First-principles data

We ran HSE06@PBE on diniobium pentoxide (Nb₂O₅) (#65) (+2.4% [100] uniaxial strain, lateral dimensions fixed) and found that its calculated direct band gap is 3.990 eV. In the lab, unstrained Nb2O5 (orthorhombic, Pbam) shows a band gap of 3.5 eV. When AgCs₃O (#194) (biaxially strained by -3% in the (101̄0) plane) is calculated with PBEsol, the mean atomic volume is 36.7 Å³/atom.